Computed values

HSE06 predicts that an O vacancy next to 2 substitutional N on 2 neighboring O sites, near the interface of amorphous SiO2 on amorphous InGaZnO4 (1.3 Å into the amorphous InGaZnO4 from interface 1) (remark: one site in one model; a metastable level; this method missed its lab check) has a thermodynamic transition level ε(+1/0) relative to the valence band maximum of amorphous InGaZnO4 of 1.56 eV. TASK gives V_O near the a-HfO2/a-InGaZnO4 interface (2.7 Å into the amorphous InGaZnO4 from interface 1, at a site bonded to 1 Ga + 1 In + 1 Zn) (remark: one site in one model; a metastable level in HSE06; the glass itself may hold the carrier; a lower structure may be missing; the same calculation in HSE06 missed its lab check) a thermodynamic transition level ε(+2/+1) relative to the valence band maximum of amorphous InGaZnO4 of 2.14 eV. TASK gives oxygen-vacancy–nitrogen complex near the interface of an amorphous Al2O3 film on amorphous InGaZnO4 (2.0 Å into the amorphous Al2O3 from interface 1) (remark: one site in one model; the glass itself may hold the carrier; includes a wider rearrangement of the stack; the same calculation in HSE06 missed its lab check) a thermodynamic transition level ε(+2/-1) relative to the valence band maximum of amorphous InGaZnO4 of 0.71 eV.